According to r²SCAN, tetragonal CsN3 has a mass per unit volume of 3.32 g/cc, an E_hull (compound itself excluded from the hull) of -20 meV/atom and a cohesive energy of the solid of 3.95 eV per atom. Experimentally, it has a density of 3.5 g/cm³ (approximate).
According to r²SCAN, RuZr3O (Pnma) (ISPIN = 1) has a mass per unit volume of 7.73 g/cc, a cohesive energy of the solid of 6.67 eV per atom and an electronic density of states at the Fermi level N(E_F) of 0.51 per eV per atom.
At the r²SCAN level, Gd2GaSbO7 (Imma) shows a mass per unit volume of 7.57 g/cc, an E_hull (compound itself excluded from the hull) of 1 meV/atom and a cohesive energy of the solid of 5.79 eV per atom.
According to r²SCAN, CoYC2 (Amm2) has a mass per unit volume of 5.98 g/cc, an E_hull (compound itself excluded from the hull) of 5 meV/atom, a cohesive energy of the solid of 6.40 eV per atom and an electronic density of states at the Fermi level N(E_F) of 0.35 per eV per atom.
According to r²SCAN+rVV10, Al2BiSe4 (P4/nnc) has a mass per unit volume of 5.09 g/cc, an E_hull (compound itself excluded from the hull) of -38 meV/atom and a cohesive energy of the solid of 3.83 eV per atom.
At the r²SCAN level, BeCdSi2P4 (I-4) shows a mass per unit volume of 3.31 g/cc, an E_hull (compound itself excluded from the hull) of 47 meV/atom and a cohesive energy of the solid of 3.80 eV per atom.
At the r²SCAN level, Cu2Y (I4/mmm) shows a mass per unit volume of 6.87 g/cc, an E_hull (compound itself excluded from the hull) of 106 meV/atom, a cohesive energy of the solid of 4.11 eV per atom and an electronic density of states at the Fermi level N(E_F) of 0.41 per eV per atom.
According to r²SCAN, BaCd(CO3)2 (R-3) has a mass per unit volume of 4.42 g/cc, an E_hull (compound itself excluded from the hull) of 31 meV/atom and a cohesive energy of the solid of 5.49 eV per atom.
According to r²SCAN+rVV10, Bi2GeSe4 (R3m) has a mass per unit volume of 7.01 g/cc, an E_hull (compound itself excluded from the hull) of 47 meV/atom and a cohesive energy of the solid of 3.19 eV per atom.
At the r²SCAN level, Ag2Rb3F6 (C2/c) shows a mass per unit volume of 4.75 g/cc, an E_hull (compound itself excluded from the hull) of 11 meV/atom and a cohesive energy of the solid of 3.39 eV per atom.
At the r²SCAN level, AuGd (Cmcm) shows a mass per unit volume of 12.02 g/cc, an E_hull (compound itself excluded from the hull) of -80 meV/atom, a cohesive energy of the solid of 4.61 eV per atom and an electronic density of states at the Fermi level N(E_F) of 0.62 per eV per atom.
At the r²SCAN level, Li3Cu3Ga2 (R3m) shows a mass per unit volume of 5.75 g/cc, an E_hull (compound itself excluded from the hull) of 25 meV/atom, a cohesive energy of the solid of 2.97 eV per atom and an electronic density of states at the Fermi level N(E_F) of 0.28 per eV per atom.
At the r²SCAN level, Al2AuTh (Cmcm) shows a mass per unit volume of 9.64 g/cc, an E_hull (compound itself excluded from the hull) of 143 meV/atom, a cohesive energy of the solid of 4.69 eV per atom and an electronic density of states at the Fermi level N(E_F) of 0.65 per eV per atom.
According to optB86b-vdW, ZrOTe (P4/nmm) has a mass per unit volume of 6.57 g/cc and an E_hull (compound itself excluded from the hull) of 16 meV/atom.
According to r²SCAN, SrHgSn (P63mc) has a mass per unit volume of 7.70 g/cc, an E_hull (compound itself excluded from the hull) of -33 meV/atom, a cohesive energy of the solid of 2.48 eV per atom and an electronic density of states at the Fermi level N(E_F) of 0.08 per eV per atom.
At the r²SCAN level, PbTe2 (I4/mcm) shows a mass per unit volume of 7.57 g/cc, an E_hull (compound itself excluded from the hull) of 60 meV/atom, a cohesive energy of the solid of 2.73 eV per atom and an electronic density of states at the Fermi level N(E_F) of 0.05 per eV per atom.
At the r²SCAN+rVV10 level, PbMgC2O6 (R-3) shows a mass per unit volume of 5.11 g/cc, an E_hull (compound itself excluded from the hull) of 1 meV/atom and a cohesive energy of the solid of 5.62 eV per atom.
At the r²SCAN level, BaGeTeO6 (P312) shows a mass per unit volume of 5.44 g/cc, an E_hull (compound itself excluded from the hull) of -55 meV/atom and a cohesive energy of the solid of 4.76 eV per atom.
According to r²SCAN, Sc10Ge3Sb3 (P-62m) has a mass per unit volume of 4.99 g/cc, an E_hull (compound itself excluded from the hull) of 30 meV/atom, a cohesive energy of the solid of 4.64 eV per atom and an electronic density of states at the Fermi level N(E_F) of 0.71 per eV per atom.
According to r²SCAN+rVV10, SrAs2O6 (P63/mcm) has a mass per unit volume of 4.99 g/cc, an E_hull (compound itself excluded from the hull) of -99 meV/atom and a cohesive energy of the solid of 4.79 eV per atom.
At the r²SCAN level, brizziite (NaSbO3) shows a mass per unit volume of 4.94 g/cc, an E_hull (compound itself excluded from the hull) of -86 meV/atom and a cohesive energy of the solid of 4.22 eV per atom. In the lab, NaSbO3 (R-3) shows a density of 4.82 g/cm³ (brizziite, specific gravity).
According to r²SCAN+rVV10, K4Ti2(O2)2F8·H2O (C2/c) has a mass per unit volume of 2.73 g/cc, an E_hull (compound itself excluded from the hull) of 86 meV/atom and a cohesive energy of the solid of 4.57 eV per atom.
At the r²SCAN level, Ta2Ge (I4/mcm) shows a mass per unit volume of 14.39 g/cc, an E_hull (compound itself excluded from the hull) of 60 meV/atom, a cohesive energy of the solid of 6.88 eV per atom and an electronic density of states at the Fermi level N(E_F) of 0.58 per eV per atom.
According to r²SCAN, TaLiTeO6 (R3) has a mass per unit volume of 6.73 g/cc, an E_hull (compound itself excluded from the hull) of -19 meV/atom and a cohesive energy of the solid of 5.28 eV per atom.